We ran r²SCAN on W on a GaP(001) substrate and found that its interface energy is 1.91 J/m².

When La5Si3 on an InP(001) substrate is calculated with r²SCAN, the interface energy is -1.73 J/m².

We ran r²SCAN on Cr on a ZnO(0001) substrate and found that its interface energy is 0.03 J/m².

We ran r²SCAN on IrSn2 on a 6H-SiC(0001) substrate and found that its interface energy is 1.60 J/m².

We ran r²SCAN on Y5Si3 on a Si(111) substrate, with B segregation and found that its interface energy is 0.33 J/m².

When WIr3 on GaN(000-1) is calculated with r²SCAN, the interface energy is 1.66 J/m².

When ScGe on a 4H-SiC(000-1) substrate is calculated with r²SCAN, the interface energy is 1.72 J/m².

When Ca5Ge3 on a Si(110) substrate is calculated with r²SCAN, the interface energy is 0.52 J/m².

When Zr2Ga on a GaAs(001) substrate is calculated with r²SCAN, the interface energy is -0.13 J/m².

When Nb3Ge on an O-terminated diamond(001) substrate is calculated with r²SCAN, the interface energy is -4.00 J/m².

When Tb on a BeTe(001) substrate is calculated with r²SCAN, the interface energy is -1.64 J/m².

We ran r²SCAN on Ba on a 4H-SiC(0001) substrate and found that its interface energy is 1.48 J/m².